| formula | space group | case | method | result |
|---|---|---|---|---|
| PdCaF₄ | I4/mcm, #140 | Sr_Ca, sublattice concentration 1/4 | mBEEF | calculated widest gap in the density of states around EF 2.529 eV; calculated E_gap (HOMO-LUMO) 1.710 eV |
| VInMgCl₆ | P312, #149 | - | HSE | largest on-site spin moment 2.076 μ_B |
| Fe₃CrSb₄(10-10) slab | P-3m1, #164 | thickness t = 6.8 Å | TM | density of states N(E) averaged over approximately EF ± 0.2 eV 0.961 states/eV per atom; spin polarisation near the Fermi level -25.66 %; largest on-site spin moment 3.059 μ_B |
| Mn₂NbS₆ | C2/m, #12 | 2D sheet, 2-layer-thick film | PBEsol+DMFT | maximum long-time d-shell magnetic moment in the paramagnetic phase 2.724 μ_B; maximum short-time (τ = 0) d-shell moment 3.044 μ_B |